{"formula": "alpha-quartz SiO₂", "sg": "P3₂21", "case": "nearest-neighbor S_O–Fᵢ pair, charge 0, spin 1/2, about C1 symmetry, nucleus: S with 1 Si at 2.09 Å, part of the defect and with the most spin", "xc": "DD-PBE0 on HSE06 geometries", "remark": "the isotropic part lacks core polarization", "A_iso(³³S) [MHz]": 21.8, "³³S anisotropic hf interaction constant b (A_parallel = a_iso + 2b) [MHz]": 84.8}
{"formula": "an extra Ir atom in hydrogenated amorphous silicon carbonitride (SiCN:H) with 21% H", "case": "charge +1, Fermi level at mid-gap, mean over cells' lowest sites", "xc": "r2SCAN", "remark": "not checked against measurements; the glass is a bond-switching model; the guest binds to a flaw of the glass in some cells", "solution energy referenced to bulk Ir [eV]": -0.02, "solution energy relative to a free iridium atom [eV]": -7.12}
{"formula": "amorphous Ga-Zn oxide (Ga:Zn = 1:5)", "case": "O atom (bonded to 4 Zn; 3.79 Å from the defect) at interstitial H (charge -1; as a hydroxyl; nearest metals Zn at 2.3 Å, Zn at 2.3 Å, Zn at 2.4 Å, Zn at 2.4 Å and Zn at 2.5 Å)", "xc": "HSE06 on r2SCAN geometries", "remark": "such values missed their lab check; a learned potential made the glass; it may ionize in a larger cell; metals trap two of the electrons, and in HSE06 such forms are almost never as stable as charge +1; includes a lasting rearrangement of the glass", "C_Q (e²qQ/h) of ¹⁷O [MHz]": 1.52}
{"formula": "K single atom + V_Se(top) + V_Se(bottom), same column, in free-standing 1H-WSe₂ monolayer", "case": "in its adsorbed configuration", "xc": "r2SCAN+rVV10", "shortest potassium–selenium distance [Å]": 3.56}
{"formula": "wurtzite AlN", "sg": "P63mc", "case": "B on Al's site next to Zr on Al's site, charge 0, spin 1/2, about C1 symmetry, nucleus: Al with 4 N at 1.87 to 1.94 Å, 2.89 Å from the atom with the most spin", "xc": "HSE06", "remark": "the isotropic part lacks core polarization", "smallest-magnitude principal component of A(²⁷Al) [MHz]": 1.83, "²⁷Al principal hyperfine constant Aii (middle in magnitude) [MHz]": -5.62, "²⁷Al principal hyperfine constant Aii (largest in magnitude) [MHz]": -6.38}
{"formula": "NH₄⁺-assisted cleavage by F⁻ of the Ge–Si bond in a Ge(SiH₃)₂(OH)-SiH₃ cluster representing SiGe in water", "case": "with 3 extra waters treated explicitly, 1 mol L⁻¹ preassembled etchant, direct pathway involving no adduct", "xc": "ωB97M-V/SMD//B3LYP-D4", "remark": "this method missed its lab check; rough, as its top isn't a saddle; ωB97M-V's barriers for Ge and SiGe are far above those from measured etch rates", "gas-phase ΔEel part of the activation Gibbs energy at 25 °C [kJ/mol]": 135.4, "continuum solvation term of the activation Gibbs energy ΔG‡ at 25 °C [kJ/mol]": -40.5, "zero-point energy contribution to the Gibbs free energy of activation at 25 °C [kJ/mol]": 0.1, "thermal enthalpy part of the Gibbs energy barrier at 25 °C [kJ/mol]": 1.3, "activation entropy term −TΔS‡ at 25 °C [kJ/mol]": 48.6}
{"formula": "Bi substituting for Al at the Σ9 (221)[1-10] symmetric tilt grain boundary in fcc Al", "case": "one Bi atom per 0.48 nm² of boundary, pulled along its normal at 0 K with the lateral lattice held, 80-site bicrystal 5.6 Å across at its narrowest with boundaries 14 Å apart", "xc": "PBEsol", "remark": "not checked against measurements", "last normal stress before it first gives way [GPa]": 1.3}
{"formula": "gas-phase ligand exchange Cu(hfac)(cod) + AlH3 → CuH(cod) + AlH2(hfac)", "case": "cod: 1,5-cyclooctadiene, hfac: hexafluoroacetylacetonate", "xc": "ωB97M-V//ωB97X-D3(BJ)", "remark": "not checked against measurements", "enthalpy change at 298 K from the separated reactants to the singlet activated complex of step 2 of 2 [kJ/mol]": -125.0}
{"formula": "reaction HfCp2(NH)Cl2* → HfCp2(NH)Cl* + Cl* on Hf/N-terminated HfN(100)", "xc": "harmonic transition-state theory on optB88-vdW//rev-vdW-DF2", "remark": "the same calculation in rev-vdW-DF2 missed its lab check on barriers; the saddle has no imaginary mode on a rigid slab", "log10 kf(200 °C) in s⁻¹": 9.7, "log10 kf(300 °C) in s⁻¹": 10.1, "log10 kf(400 °C) in s⁻¹": 10.4, "log10(k_rev/s⁻¹) at 300 °C, per site at unit coverages": 3.4}
{"formula": "amorphous phase of In-Ga-Zn-O with 3:1:2 cation stoichiometry", "case": "O atom (bonded to 1 In, 1 Ga and 1 Zn; 3.26 Å from the defect) at interstitial H (charge -1; as a hydroxyl; nearest metals Zn at 2.4 Å, Zn at 2.5 Å, Ga at 2.9 Å, Ga at 3.2 Å and In at 3.3 Å)", "xc": "r2SCAN", "remark": "not checked against measurements; a learned potential made the glass; it may ionize in a larger cell; metals trap two of the electrons, and in HSE06 such forms are almost never as stable as charge +1; includes a lasting rearrangement of the glass; without the cell's charged background, about 0.2 eV higher per unit of positive charge; with the core hole its sign may differ", "O 1s binding energy shift without final-state effects, relative to the O average in the defect-free film [eV]": -0.47, "ΔEB(O 1s, initial state) with respect to the same site in the defect-free cell [eV]": 0.02}
{"formula": "P21/c monoclinic Hf₀.₅Zr₀.₅O₂ with 3.12% Al and 3.12% Sc cation-site substitution and 1.56% compensating O-site vacancies", "case": "zero pressure, one Hf₁₅Zr₁₅AlScO₆₃ SQS", "xc": "HSE06 on r2SCAN+rVV10 geometries", "remark": "not checked against measurements", "energy relative to the polar o-phase (Pca2_1) [meV per formula unit]": -61.0}
{"formula": "CuAu-I ordered InGaAs2", "sg": "P-4m2", "case": "Rh on Ga's site, net spin 1 μB at charge +1 and 2 μB at charge 0", "xc": "HISS", "remark": "the spin is unsure; from an extrapolated curve; such values missed their lab check", "E_rel (q = +1, from the q = 0 geometry) [eV]": 0.16, "Huang–Rhys factor in charge state +1, starting from the geometry of charge state 0": 12}
{"formula": "second transition state in the aqueous cleavage of the Sn-N bond of Sn(OH)3-NHSn(OH)3 (a cluster model of the oxidised surface of a nitride of Sn) by HF with H3O⁺", "case": "3 further explicit waters, etchant at 1 mol/L, its parts already together, a path on which the metal first binds the new group; at this point: Sn-N breaks and H transfer", "xc": "ωB97M-V/SMD//B3LYP-D4", "Sn–N(leaving group) Wiberg bond index": 0.06, "IAO-derived charge of the tin center [e]": 2.00, "leaving-nitrogen IAO charge [e]": -0.97}
{"formula": "beta-SiC", "case": "Ag_Si, total spin moment of 2 μB in the +1 charge state and 3 μB in the 0 charge state", "xc": "HSE06", "remark": "such barriers missed their lab check, and real ones can be far lower", "classical h⁺ capture barrier (CCD curve crossing, q_initial = 0) [eV]": 0.05, "Marcus barrier for hole capture in charge state 0 [eV]": 0.05}
{"formula": "adsorbed Re cluster of size n = 6 on Cu(111)", "case": "lowest-lying isomer found, unreacted with the support", "xc": "r2SCAN+rVV10", "remark": "this method missed its lab check; a larger cell may hold a lower, longer shape", "Eb/n relative to isolated adatoms (positive = attractive) [eV]": 2.46, "dissociation energy for loss of one atom as an isolated adatom [eV]": 3.27, "energy per atom relative to the bulk metal [eV]": 2.37, "energy released per atom on forming the adsorbed cluster from free gas-phase atoms (positive if exothermic) [eV]": 5.59, "energy required to break up into separate 4- and 2-atom clusters on the surface [eV]": 3.34, "energy required to break up into separate 3- and 3-atom clusters on the surface [eV]": 3.83}
{"formula": "monoclinic (P21/c) Hf0.5Zr0.5O2 with La on 6.25% of the cation sites, Gd on 6.25% of the cation sites and compensating vacancies on 3.12% of the O sites", "case": "stress-free, one quasi-random Hf14Zr14La2Gd2O62 cell", "xc": "r2SCAN+rVV10", "Z*(La), mean [e]": 4.26, "Z*(Hf), mean [e]": 5.15, "Z*(Zr), mean [e]": 5.19, "Z*(Gd), mean [e]": 4.05, "Z*(O), mean [e]": -2.60}